InGaZnO4 in the amorphous state, O atom (bonded to 2 Ga and 1 Zn; 3.01 Å from the defect) at an O vacancy (charge +2; the missing O was bonded to 1 In, 1 Ga and 2 Zn; nearest metals Zn at 1.9 Å, Ga at 2.0 Å, Zn at 2.4 Å, In at 2.5 Å and Ga at 3.2 Å) by LAK on r²SCAN geometries (remark: such values missed their lab check; a learned potential made the glass) -> ¹⁷O C_Q 5.76 MHz
Mg on Ga's site with added H near the interface of Si3N4 on the polar faces of Al0.25Ga0.75N, 3.1 Å inside Al0.25Ga0.75N from interface 1, where its (0001) metal face meets Si3N4 by HISS (remark: one site in one model; its depth differs with its charge; not checked against measurements) -> binding energy relative to an isolated H atom (positive if bound) with the Fermi level at the valence band maximum of Al0.25Ga0.75N 6.02 eV, binding energy with respect to free atomic hydrogen for a mid-gap Fermi level in Al0.25Ga0.75N (positive means favourable) 3.72 eV, binding energy relative to an isolated H atom with the Fermi level at the conduction band minimum of Al0.25Ga0.75N (positive = bound) 1.42 eV
a bilayer of WSiGeN4 (N-Ge-N-W-N-Si-N from the bottom) on WSi2N4 sliding from AbBcBbA BaAcAaB to AbBcBbA CbBaBbC stacking, sites lettered from the bottom, anions in capitals, strained to a common lattice by rev-vdW-DF2 (remark: not checked against measurements; this method probably binds layers somewhat too strongly) -> interlayer binding energy (in AbBcBbA BaAcAaB stacking) 24.65 meV/Å², sliding barrier (out of AbBcBbA BaAcAaB stacking) 36.33 meV per unit cell, sliding barrier per area (out of AbBcBbA BaAcAaB stacking) 4.877 meV/Å², sliding barrier (out of AbBcBbA CbBaBbC stacking) 0.92 meV per unit cell
Ga7AlAs8 (F-43m), Fe on Ga's site, an ordered alloy, on the 24g site with 4 As neighbours at a mean 2.46 Å, with the pure elements as reservoirs by r²SCAN with HSE06 band edges (remark: not checked against measurements) -> defect formation energy at mid-gap 1.61 eV, ground-state defect charge for EF − EV = Eg/2 -1 e
reaction Rh(acac)(cod)(g) → Rh(s) + cod(g) + 4/5 Hacac(g) + 3/10 C2H2(g) + 2/5 CO(g), Hacac: acetylacetone (enol), acac: acetylacetonate, cod: 1,5-cyclooctadiene by ωB97M(2) with measured sublimation enthalpies (remark: the same calculation in ωB97M-V missed its lab check) -> reaction enthalpy at 298 K 1.17 eV
aniline adsorbed on chlorinated α-Al2O3(0001), with 5.1 terminal Cl and 5.1 bridging OH per nm², coverage 0.73 per nm², reacted: C6H8N (with H from the surface, unbound) by RPBE-D3//r²SCAN+rVV10 (remark: not checked against measurements; other products may be lower) -> adsorption energy with surface reaction, referenced to the gas-phase molecule (exothermic negative) -1.59 eV
sulfur-substituted ZnO in the wurtzite structure at an anion-site concentration of 4.17%, zero stress, Zn48O46S2 supercell, homogeneous polarization switching via the layered hexagonal phase by r²SCAN+rVV10 -> VTS per cation 23.00 Å3, c/a ratio at the transition state 1.320, calculated band gap (at the transition state) 1.25 eV
HZO (Pc, #7), W_Hf–Va_O complex, polar orthorhombic phase, Hf and Zr in alternate (001) planes, charge +3, spin 1/2, on the O site with 2 Hf and 2 Zr at a mean 2.19 Å, about C1 symmetry, nucleus: O with 1 W at 2.07 Å, 1 Hf at 2.23 Å and 2 Zr at 2.26 to 2.52 Å, 2.07 Å from the atom with the most spin by r²SCAN on HSE06 geometries (remark: in a test radical the isotropic part was over 25% off the all-electron value) -> isotropic hyperfine interaction with the oxygen-17 nucleus -8.24 MHz, A_dip(¹⁷O) (A∥ = A_iso + 2A_dip) -7.11 MHz
hydroxylated m-HfO2(001) slab with 7.6 bridge-bonded OH per nm² of surface, C atom (in C4H12HfN2; bonded to 3 H and N; one of 4 alike) of the adsorbed product of the step O-H* + O-Hf(NMe2)3* → (O)2Hf(NMe2)2* + HNMe2 (earlier: Hf(NMe2)4 binds at O-H and loses NMe2 as HNMe2), surface coverage 0.95 nm⁻² by r²SCAN ΔSCF on r²SCAN+rVV10 geometries (remark: not checked against measurements; the product may have lower forms) -> core-level C 1s binding-energy shift relative to C bonded to 3 H and N in gaseous Hf(NMe2)4, a mean over 8 such atoms -0.38 eV, initial-state contribution to the C 1s core-level binding-energy shift relative to C bonded to 3 H and N in gaseous Hf(NMe2)4, averaged over 8 such atoms 0.69 eV, ΔEFS(C 1s) vs. ⟨C(3 H, N)⟩ over 8 atoms in Hf(NMe2)4(g) -1.07 eV
bulk CuO crystal (P21/c), etch reaction CuO(s) + 2 HCl(g) + NH3(g) → CuCl2(NH3)(g) + H2O(g) by HSE06-D3(BJ)//r²SCAN+rVV10 (remark: only r2SCAN+rVV10 has a lab check's verdict; r2SCAN+rVV10 distorts this crystal's cell) -> overall reaction energy, normalised to the number of atoms removed -0.84 eV
one C atom + pristine 1L-WSe2 (1H phase, no substrate), at its lowest-energy site by HSE06-D3(BJ) on r²SCAN+rVV10 geometries (remark: a lower state that displaces an atom of the sheet isn't counted) -> calculated band gap at Γ for a periodic sheet of 81 atoms 2.10 eV
otherwise H-terminated diamond (111) surface, reaction B(CH3)3(g) → B(CH3)2* + CH3* (dissociative adsorption) at two neighbouring top atoms (bare C and bare C), slab model with a 0.88 nm² lateral cell by transition-state theory on rev-vdW-DF2//r²SCAN+rVV10 (remark: r2SCAN+rVV10 missed its lab check on barriers; a spin crossing wasn't calculated) -> log10 of the rate constant in s⁻¹ from the adsorbed state at 700 °C 11.4, log10 of the rate constant in s⁻¹ from the adsorbed state at 900 °C 11.8, log10 of the rate constant in s⁻¹ from the adsorbed state at 1100 °C 12.1
cubic zirconium carbide (Fm-3m, #225), Co_C center, element-rich limits at μi = μi(pure element) or where a vacancy formation energy reaches zero, other compounds neglected by optB86b-vdW on r²SCAN geometries (remark: not checked against measurements) -> solution energy of Co under Zr-rich conditions, relative to bulk Co 3.26 eV, solution energy of Co under C-rich conditions, relative to bulk Co 4.45 eV
interstitial H in amorphous In-Ti oxide (In:Ti = 5:1), mean over sites by DFT (r2SCAN) (remark: a learned potential made the glass; not checked against measurements; only 6 of 18 sites gave a value) -> lowest single-hop barrier from metal-bound H to hydroxyl, charge state -1 0.93 eV
tetragonal dimolybdenum nitride (I4_1/amd, #141), Pt_i center by RPBE on r²SCAN geometries (remark: not checked against measurements; the host's order may not be its lowest; the perfect host can distort, which makes this less sure; a lower, disordered structure isn't counted) -> solution energy of Pt relative to bulk Pt 3.97 eV
monoclinic ZrO2 (P21/c), Al on Zr's site next to Sc on Zr's site, charge -1, spin 1/2, about C1 symmetry, nucleus: Zr with 7 O at 2.06 to 2.31 Å, 4.01 Å from the atom with the most spin by r²SCAN on HSE06 geometries (remark: this charge is never the stable one) -> quadrupolar coupling constant of ⁹¹Zr -36.3 MHz, N↑ − N↓ in the atom's Voronoi cell 0.000 electrons